First-principles data

Ba2CuSn2F14 (C2/c) by r2SCAN+U → volume magnetization μ_0M 0.040 T
Ni2RhPt9 (P4/mmm, No. 123) by DFT-r2SCAN → volume magnetization μ_0M 0.39 T, spin polarisation P(E_F) -38 %
CaLaNi10 (Pmmm, No. 47) by DFT-r2SCAN → volume magnetization μ_0M 0.30 T, spin polarisation P(E_F) -60 %
Ta2Ni3Si Laves phase by DFT-r2SCAN → volume magnetization μ_0M 0.44 T, spin polarisation P(E_F) 5 %